{"formula": "tetragonal Ti2FeNiIr2Ga2", "sg": "P-4m2", "xc": "r2SCAN", "formation energy [eV per atom]": -0.66}
{"formula": "BaPd(PO4)2", "sg": "R-3", "xc": "r2SCAN", "formation energy [eV per atom]": -2.17}
{"formula": "rhombohedral K2BaZn3F12", "sg": "R-3m", "xc": "r2SCAN", "formation energy [eV per atom]": -2.70}
{"formula": "orthorhombic Zr2TaAg", "sg": "Pmmm", "xc": "r2SCAN", "formation energy [eV per atom]": 0.02}
{"formula": "ScPd5Au2", "sg": "Pbam", "xc": "r2SCAN", "formation energy [eV per atom]": -0.51}
{"formula": "tetragonal Cs4Ca3F10", "sg": "I4/mmm", "xc": "r2SCAN", "formation energy [eV per atom]": -3.64}
{"formula": "BaNpTcO6", "sg": "P312", "xc": "r2SCAN", "formation energy [eV per atom]": -2.69}
{"formula": "orthorhombic Ba2GaTeSe5", "sg": "Cmc21", "xc": "r2SCAN+rVV10", "formation energy [eV per atom]": -1.26}
{"formula": "triclinic SrIn2CrF8", "sg": "P-1", "xc": "r2SCAN+U", "formation energy [eV per atom]": -2.96}
{"formula": "monoclinic RhPd2Ga8", "sg": "C2/m", "xc": "r2SCAN", "formation energy [eV per atom]": -0.36}
{"formula": "monoclinic C8H8N6NiS2", "sg": "P21/c", "xc": "r2SCAN+rVV10", "formation energy [eV per atom]": -0.04}
{"formula": "CaZr2H7", "sg": "I4mm", "xc": "r2SCAN", "formation energy [eV per atom]": -0.61}